Computed values

Formula & System & Method & Remark & Electronic density of states D(EF) in cation layer 7 [per eV per cation] & Electronic density of states D(EF) in cation layer 8 [per eV per cation] \\
\hline
(001)-oriented polar orthorhombic Hf0.5Zr0.5O2 film (space group Pca2_1) between two short-circuited RuAl(110) electrodes & 8 cation planes thick, ordered alloy, CsCl-type RuAl strained to fit the film, abrupt single-domain model, polarization counted from cubic fluorite, with 1/2 N added for each outermost cation at its top interface, polarized away from the top interface, planes counted from the interface that the polarization points away from & r2SCAN+rVV10 & not checked against measurements & 0.0045 & 0.092 \\
short-circuited Mo(110)/wurtzite Al0.67Sc0.33N(0001)/Mo(110) capacitor & 8 cation planes thick, ordered alloy with zigzag chains of the rarer cation, bcc Mo strained to fit the film, abrupt single-domain model, with 1/3 N removed and 1/3 O added for each outermost cation at its top interface, polarized toward the top interface, planes counted from the interface that the polarization points away from & r2SCAN+rVV10 & not checked against measurements & 0.0074 & 0.069 \\